CdIn₂N₄Si (I4̄2m) | PET-OMat-S (machine-learned potential) | volume per atom: 14.0 Å³ per atom
PtPdIn intermetallic (C2/m) | PET-OMat-S (machine-learned potential) | volume per atom: 17.1 Å³ per atom
β-O₂Pb, +1.5% (110) biaxial strain | DFT-r2SCAN | strain perpendicular to the (110) plane: -0.608 %
ordered Ga₀.₅Al₀.₅P₀.₅Sb₀.₅ (P4̄m2), at 4.5 gigapascals | DFT-PBEsol | volume per atom: 22.9 Å³ per atom
barium strontium calcium fluoride Ba₃Sr₂CaF₆ (C2/m) | DFT-PBEsol | volume per atom: 26.8 Å³ per atom
V₄Pt intermetallic (R3̄m) | PET-MAD-S 1.6 (machine-learned potential) (remark: without LO-TO splitting) | ω_max(Γ): 304 1/cm
Ca₃S₄Sb₂Te₂ (R3̄m), -0.75% (0001) biaxial strain | MACE-MPA-0+D3(BJ) (machine-learned potential) | volume per atom: 25.6 Å³ per atom
F₆GeMg (Fm3̄m), cell parameters taken from MgTiF₆ | DFT-PBEsol (remark: without LO-TO splitting) | ω_max(Γ): 635 1/cm
GeO₄Ti (F4̄3m) | PET-OMAD-S (machine-learned potential) | volume per atom: 22.6 Å³ per atom
beryllium copper chloride BeCu₂Cl₄ (I4̄2m), at 4 gigapascals | DFT-PBEsol | volume per atom: 17.6 Å³ per atom
ordered Cd₀.₂₅Zn₀.₇₅Se (P4̄m2), +1.5% (110) biaxial strain | DFT-HSE06 | volume per atom: 24.8 Å³ per atom
As₄Se₅ (P2₁/m), cell parameters taken from As₄S₅ | PBEsol+D3(BJ) | computed E_g (direct): 0.803 eV
Ta2O5 (Pmmn), -0.8% biaxial strain in the (100) plane | r2SCAN+rVV10 | total energy per atom referenced to zero strain: 2.231 meV/atom | ⟨σ_∥⟩ (tension positive): -3.153 GPa
Ga2Al2B3P7 (I-4m2), on the lattice of Ga2Al2B3As7 | r2SCAN+D3(BJ)-ATM | computed E_gap: 1.23 eV
rock salt BrNa (Fm3̄m) | DFT-r2SCAN | frequency of the highest optical mode at Γ in the computed cell: 154.2 1/cm
Al₂GeMgN₄ (I4̄2m) | PET-OMAD-S (machine-learned potential) | c44: 144.2 GPa | polycrystalline Poisson's ratio ν (Hill average): 0.272 | v_L (polycrystal): 8.824 km/s | transverse acoustic velocity v_T in polycrystalline form: 4.939 km/s | Debye temperature from elastic constants: 733.6 K
CaCl₃Cs₂I (Immm) | DFT-PBEsol | average electronic part of the relative permittivity: 2.737 | long-wavelength refractive index n_∞ averaged over polarisation directions: 1.654
cadmium lead antimonide CdPbSb₂ (I4̄2d) | DFT (LDA) | DOS near E_F (about ±0.2 eV): 0.118 states/eV per atom
Al₂S₂Se (Imm2) | DFT-PBEsol | transverse acoustic velocity v_T in polycrystalline form: 2.643 km/s | Debye temperature from elastic constants: 310.3 K
Zn4SSe3 (P3m1), -1.5% biaxial strain in the (0001) plane, other dimensions held | DFT-PBEsol (remark: without LO-TO splitting) | ω_max(Γ): 324 1/cm
cadmium nitride CdN₆ (C2), +2.4% uniaxial strain parallel to [100] | DFT-r2SCAN | total energy per atom referenced to zero strain: 0.707 meV/atom | uniaxial stress (tension positive): 0.654 GPa
tin lead silicide Sn₂PbSi (P3m1) | DFT-r2SCAN (remark: without LO-TO splitting) | ω_max(Γ): 404 1/cm
AgInSn intermetallic (Amm2) | DFT-r2SCAN | volume per atom: 23.1 Å³ per atom
barium sulfide BaS₂ (Immm), +3.6% (010) biaxial strain | AM05 | total energy per atom referenced to zero strain: 12.59 meV/atom | ⟨σ_∥⟩ (tension positive): 1.780 GPa
Hf₃Se₅Te (P31m) | r2SCAN+D3(BJ) | m_e*: 0.47 m_e
Cd2ZrN2 (P-3m1) | PET-OMAD-S (machine-learned potential) | volume per atom: 14.5 Å³ per atom
HfRhNiCu intermetallic (Pmmm) | GAM | volume per atom: 14.4 Å³ per atom
ZrNbMoRu intermetallic (F4̄3m) | SCAN | DOS near E_F (about ±0.2 eV): 0.783 states/eV per atom | avg. Fermi velocity v_F: 4.363 10⁵ m/s
Ni3SnN (Pm-3m) | PBEsol+DMFT | maximum long-time d-shell magnetic moment in the paramagnetic phase: 0.070 μB | max. instantaneous d moment: 1.017 μB | ratio of the quasiparticle effective mass to the band mass: 1.308
ordered Ba₀.₇₅Sr₀.₂₅PtNi (Pmm2) | DFT (LDA) (remark: doubtful: it includes the strain energy of another functional's geometry) | excess enthalpy over a mechanical mixture of Imma SrPtNi and Imma BaPtNi: 6.488 meV/atom
Ca₂PdPt intermetallic (Fm3̄m) | revTPSS (remark: doubtful) | avg. Fermi velocity v_F: 5.495 10⁵ m/s
Se₂Te (R3̄m), +1% (0001) biaxial strain | vdW-DF-C09 | volume per atom: 27.9 Å³ per atom